Calculated properties

According to r2SCAN+rVV10, an ultrathin sheet of V₂CAs₂ (space group R-3m) (1 layer) has a density of states within about 0.2 eV of the Fermi level of 0.634 states/eV per atom.
At the MACE-MPA-0 (machine-learned potential) level, a neutral Sr vacancy (site 1 of 2) in Sr3VN3 (space group Cmcm) (28-atom cell, from the pure elements) shows a defect formation energy of 0.79 eV.
At the HISS level, the BaAgVTe₃ (010) surface (space group P2₁/m) (8.5 Å film) shows an electron affinity of 4.68 eV.
At the BEEF-vdW level, a (001) film of ScPdIn2 (about 11 Å thick (on the ordered crystal's own axes), with Sn for the outermost In) shows a computed band gap of 0.00 eV.